Computed values

| Compound | Symmetry | System | Theory | Remark | Result |
|---|---|---|---|---|---|
| NbCa₂N₃ | C2/c | conduction electrons | r2SCAN + SOC | - | Seebeck coefficient at 600 K and a carrier concentration of 1e+18 cm⁻³ -582 μV/K; Seebeck coefficient at 600 K and a carrier concentration of 1e+19 cm⁻³ -384 μV/K; Seebeck coefficient at 600 K and a carrier concentration of 1e+20 cm⁻³ -197 μV/K; Seebeck coefficient at 600 K and a carrier concentration of 1e+21 cm⁻³ -66 μV/K |
| PbAl2S4 | Cccm | holes | HSE06 + SOC | - | Seebeck coefficient at 600 K and a carrier concentration of 1e+18 cm⁻³ 703 μV/K; Seebeck coefficient at 600 K and a carrier concentration of 1e+19 cm⁻³ 505 μV/K; Seebeck coefficient at 600 K and a carrier concentration of 1e+20 cm⁻³ 308 μV/K; Seebeck coefficient at 600 K and a carrier concentration of 1e+21 cm⁻³ 125 μV/K |
| Sn₂La₂O₇ | Fd-3m | free holes | r2SCAN + SOC | - | Seebeck coefficient at 600 K and a carrier concentration of 1e+18 cm⁻³ 765 μV/K; Seebeck coefficient at 600 K and a carrier concentration of 1e+19 cm⁻³ 567 μV/K; Seebeck coefficient at 600 K and a carrier concentration of 1e+20 cm⁻³ 369 μV/K; Seebeck coefficient at 600 K and a carrier concentration of 1e+21 cm⁻³ 177 μV/K |
| AlSrSiN₃ | P2₁ | conduction electrons | r2SCAN + SOC | - | Seebeck coefficient at 600 K and a carrier concentration of 1e+18 cm⁻³ -709 μV/K; Seebeck coefficient at 600 K and a carrier concentration of 1e+19 cm⁻³ -511 μV/K; Seebeck coefficient at 600 K and a carrier concentration of 1e+20 cm⁻³ -318 μV/K; Seebeck coefficient at 600 K and a carrier concentration of 1e+21 cm⁻³ -146 μV/K |
| AgBiSnS3 | P21/m | electrons | r2SCAN + SOC | The undoped crystal's own electrons and holes change the coefficient by 10 μV/K or more up to 10¹⁸ per cm³ at 900 K, and the second set's often at heavier doping and lower temperature too. Those values hang on the gap, and on giving electrons and holes the same relaxation time. r2SCAN usually makes a gap too narrow. HSE06 gives these bands a gap of 1.23 eV | Seebeck coefficient at 600 K and a carrier concentration of 1e+18 cm⁻³ -650 μV/K; Seebeck coefficient at 600 K and a carrier concentration of 1e+19 cm⁻³ -453 μV/K; Seebeck coefficient at 600 K and a carrier concentration of 1e+20 cm⁻³ -262 μV/K; Seebeck coefficient at 600 K and a carrier concentration of 1e+21 cm⁻³ -105 μV/K |
| InScS₃ | P2₁/m | conduction electrons | HSE06 + SOC | - | Seebeck coefficient at 600 K and a carrier concentration of 1e+18 cm⁻³ -683 μV/K; Seebeck coefficient at 600 K and a carrier concentration of 1e+19 cm⁻³ -485 μV/K; Seebeck coefficient at 600 K and a carrier concentration of 1e+20 cm⁻³ -291 μV/K; Seebeck coefficient at 600 K and a carrier concentration of 1e+21 cm⁻³ -120 μV/K |
| LaKGeS₄ | P2₁ | free holes | r2SCAN + SOC | - | Seebeck coefficient at 600 K and a carrier concentration of 1e+18 cm⁻³ 642 μV/K; Seebeck coefficient at 600 K and a carrier concentration of 1e+19 cm⁻³ 444 μV/K; Seebeck coefficient at 600 K and a carrier concentration of 1e+20 cm⁻³ 246 μV/K; Seebeck coefficient at 600 K and a carrier concentration of 1e+21 cm⁻³ 60 μV/K |
| In₂Ca₂S₅ | P-3m1 | conduction electrons | r2SCAN + SOC | - | Seebeck coefficient at 600 K and a carrier concentration of 1e+18 cm⁻³ -412 μV/K; Seebeck coefficient at 600 K and a carrier concentration of 1e+19 cm⁻³ -222 μV/K; Seebeck coefficient at 600 K and a carrier concentration of 1e+20 cm⁻³ -73 μV/K |